Calculated properties

compound & case & method & remark & log10 of the uptake rate on TiN(100) over that on Si3N4 at 150 °C \\
\hline
bare TiN(100) versus amorphous Si3N4 with 4.3 NH2 and 4.3 NH per nm² & initial uptake of SiH3(NSi2H6) with no inhibitor, precursor at 10 Pa & transition-state theory on optB88-vdW//r2SCAN+rVV10 (no better than guessing on published processes) & r2SCAN+rVV10 missed its lab check on sticking probabilities; first steps on ideal surfaces, not a film's selectivity; one patch of a glass that a learned potential made; the slab has a lower form; this approach missed its lab check on selectivity; uptake on Si3N4 may be too low; uptake on TiN(100) may be too high & 7.7 \\